Compound & Space group & Functional & Result \\
\hline
MgInAlSeS$_3$ & P1 & r2SCAN & mean nearest-neighbour (NN) distance of sulfur for a coordination number of 3 2.400 Å \\
Ge$_4$S$_7$O & Cm & r²SCAN+rVV10 & mean nearest-neighbour (NN) distance of sulfur for a coordination number of 3 2.387 Å; mean nearest-neighbour (NN) distance of oxygen for a coordination number of 3 2.064 Å \\
Nb$_4$N$_4$S$_3$O & P1 & r2SCAN & mean nearest-neighbour (NN) distance of sulfur for a coordination number of 3 2.532 Å \\
ScSb2Se3SBr & Cm & r2SCAN & mean nearest-neighbour (NN) distance of sulfur for a coordination number of 3 2.574 Å; mean nearest-neighbour (NN) distance of selenium for a coordination number of 3 2.705 Å \\
K2CdThS4 & P2/m & r2SCAN & mean nearest-neighbour (NN) distance of sulfur for a coordination number of 3 2.805 Å \\
Hf$_2$TiSe$_3$S$_3$ & P1 & r²SCAN+D3(BJ) & mean nearest-neighbour (NN) distance of sulfur for a coordination number of 3 2.500 Å \\
ordered GeSe$_{0.5}$S$_{0.5}$ & Pmc2$_1$ & r²SCAN+rVV10 & mean nearest-neighbour (NN) distance of sulfur for a coordination number of 3 2.438 Å \\
Ge2Sn2TeSSe2 & Cm & PBEsol & mean nearest-neighbour (NN) distance of sulfur for a coordination number of 3 2.606 Å; mean nearest-neighbour (NN) distance of tellurium for a coordination number of 3 2.919 Å \\
Sn2Ge2S3Te & Pm & r²SCAN+rVV10 & mean nearest-neighbour (NN) distance of sulfur for a coordination number of 3 2.542 Å \\
AgInGa$_4$Te$_3$SSe$_4$ & Cm & HSE06 & mean nearest-neighbour (NN) distance of sulfur for a coordination number of 3 2.424 Å; mean nearest-neighbour (NN) distance of tellurium for a coordination number of 3 2.703 Å \\
ScZn2SbS5O & P1 & r2SCAN & mean nearest-neighbour (NN) distance of sulfur for a coordination number of 3 2.471 Å \\
TiSn$_3$S$_8$ & P2/m & rVV10 & mean nearest-neighbour (NN) distance of sulfur for a coordination number of 3 2.583 Å \\
SrCu3S2O2 & Amm2 & r2SCAN & mean nearest-neighbour (NN) distance of sulfur for a coordination number of 3 2.191 Å \\
Al4CSO3 & Cmc21 & HSE06 & mean nearest-neighbour (NN) distance of sulfur for a coordination number of 3 2.328 Å \\
VZr$_2$Se$_5$S & Cm & r²SCAN+D3(BJ) & mean nearest-neighbour (NN) distance of sulfur for a coordination number of 3 2.503 Å; mean nearest-neighbour (NN) distance of selenium for a coordination number of 3 2.633 Å \\
Ti$_3$Te$_4$S$_2$ & P1 & rVV10 & mean nearest-neighbour (NN) distance of sulfur for a coordination number of 3 2.439 Å \\